DFT results

RuOsSi2 (Fm-3m), temperature: 1600 by PET-MAD corrected by r2SCAN -> maximum minus minimum axial CTE (300–1600 K, MD with a DFT-corrected MLIP) 0.0 ppm/°C